{"compound": "Hf3NbRu3Co", "space_group": "Amm2", "method": "BEEF-vdW", "remark": "doubtful: it includes the strain energy of another functional's geometry", "enthalpy of formation [eV per atom]": -0.56}
{"compound": "Co2V2Se3S3", "space_group": "Pm, monoclinic", "method": "r2SCAN", "enthalpy of formation [eV per atom]": -0.69}
{"compound": "In2B3N4As", "space_group": "Imm2, orthorhombic", "method": "SevenNet-l3i5 (machine-learned potential)", "remark": "doubtful: it includes the strain energy of another functional's geometry", "enthalpy of formation [eV per atom]": -0.10}
{"compound": "Cd2AlIn3S8", "space_group": "R-3m", "method": "r2SCAN", "enthalpy of formation [eV per atom]": -0.90}
{"compound": "LaCdAg3Si2", "space_group": "Amm2, orthorhombic", "method": "N12", "remark": "doubtful: it includes the strain energy of another functional's geometry", "enthalpy of formation [eV per atom]": -0.40}
{"compound": "Na2Cu2CrTe4", "space_group": "C2/m, monoclinic", "method": "LDA", "remark": "doubtful: it includes the strain energy of another functional's geometry", "enthalpy of formation [eV per atom]": -0.28}
{"compound": "SrAgAs", "space_group": "Immm", "method": "rSCAN", "remark": "doubtful: it includes the strain energy of another functional's geometry", "enthalpy of formation [eV per atom]": -0.75}
{"compound": "YCuS2", "space_group": "Pnma, orthorhombic", "method": "PBEsol", "enthalpy of formation [eV per atom]": -1.44}